DFT results

Q: What does r2SCAN+rVV10 give for C6H5NS4 (P21/c)?
A: The electrons per atom (filled shells, S 3p) is 3.9 and the band centre from the valence band top (filled shells, S 3p) is -3.28 eV.

Task: estimate the r2SCAN result for SrNi4Sn6 (I-42m).
Answer: quadrupole coupling size (Ni) 6.95 MHz and highest NQR line (Ni) 3.55 MHz